When orthorhombic CoTaSi (Cmcm) is calculated with HSE06 (remark: doubtful: it includes the strain energy of another functional's geometry), the formation energy is -0.5 eV per atom.
We ran LDA on tetragonal RhW₄ (I4/mmm) (remark: doubtful: it includes the strain energy of another functional's geometry) and found that its formation energy is 0.2 eV per atom.
When monoclinic GaPrSe₂ (Pm) is calculated with PET-OMat-S (machine-learned potential), the formation energy is -1.3 eV per atom.
When ZrMoW4 (F-43m) is calculated with HSE06 (remark: doubtful: it includes the strain energy of another functional's geometry), the formation energy is 0.2 eV per atom.
We ran PET-MAD-S 1.6+D3(BJ) (machine-learned potential) on tetragonal CdMgAt₄ (I4₁/a) and found that its formation energy is -0.9 eV per atom.
We ran BEEF-vdW on monoclinic Ge₄S₇O (Cm) and found that its formation energy is -0.3 eV per atom.
When cubic ZnAu₂Ge (Fm-3m) is calculated with rSCAN, the formation energy is 0.1 eV per atom.
When Ti6Zn2As (P-62m) is calculated with rSCAN (remark: doubtful: it includes the strain energy of another functional's geometry), the formation energy is -0.4 eV per atom.
When PrAuSi (P63mc) is calculated with r2SCAN, the formation energy is -1.0 eV per atom.
We ran LDA on rhombohedral LaAlO3 (R-3c) and found that its formation energy is -3.8 eV per atom. In the lab, LaAlO3 (R-3c) shows a formation enthalpy of -1801.6 kJ/mol (perovskite, 298 K).
When trigonal WHf₂Se₂Te₄ (P3m1) is calculated with PBEsol (remark: doubtful: it includes the strain energy of another functional's geometry), the formation energy is -0.6 eV per atom.
We ran optB86b-vdW on monoclinic Ir₅Ta (C2/m) (remark: doubtful: it includes the strain energy of another functional's geometry) and found that its formation energy is -0.4 eV per atom.
We ran r2SCAN+rVV10 on Zr4IrCu (Cmmm) and found that its formation energy is -0.4 eV per atom.
When monoclinic SnSc₂Se₃S (Cm) is calculated with r2SCAN, the formation energy is -1.5 eV per atom.
We ran r2SCAN on trigonal Mo₂ScInO₈ (P-3m1) and found that its formation energy is -2.4 eV per atom.
We ran r2SCAN on K2NiF4-type MnRb₂F₄ and found that its formation energy is -3.0 eV per atom.